{"formula": "La2Sc3In2N7", "sg": "R3m", "xc": "r2SCAN+D3(BJ)+SOC", "electron effective mass [m_e]": 0.49}
{"formula": "tetragonal BeCdGe2P4", "sg": "I-4, no. 82", "xc": "HISS", "electron effective mass [m_e]": 0.45}
{"formula": "BaIn2PbO6", "sg": "R-3", "xc": "HISS", "electron effective mass [m_e]": 0.38}
{"formula": "trigonal Sc5InN6", "sg": "P-3m1, no. 164", "xc": "r2SCAN meta-GGA", "electron effective mass [m_e]": 0.39}
{"formula": "rhombohedral Na2SiTeO6", "sg": "R3, no. 146", "xc": "M11-L", "electron effective mass [m_e]": 0.50}
{"formula": "cubic barium aluminum niobate (Ba2AlNbO6)", "sg": "Fm-3m, no. 225", "xc": "MVS", "remark": "doubtful", "electron effective mass [m_e]": 1.07}
{"formula": "HgGaAlS3Se", "sg": "P1", "xc": "r2SCAN meta-GGA", "electron effective mass [m_e]": 0.21}
{"formula": "monoclinic Cs3La2ScS6", "sg": "Cm, no. 8", "xc": "HSE06 hybrid DFT", "remark": "doubtful", "electron effective mass [m_e]": 0.64}
{"formula": "MgZn3Se4", "sg": "Pm", "xc": "r2SCAN meta-GGA", "electron effective mass [m_e]": 0.15}
{"formula": "monoclinic Li2Ga2S3Se", "sg": "C2, no. 5", "xc": "DFT (PBEsol)", "electron effective mass [m_e]": 0.30}
{"formula": "monoclinic SbNTe", "sg": "P21/c, no. 14", "xc": "rVV10", "electron effective mass [m_e]": 0.66}
{"formula": "trigonal CsAgPtF6", "sg": "P312, no. 149", "xc": "DFT-LDA", "electron effective mass [m_e]": 2.80}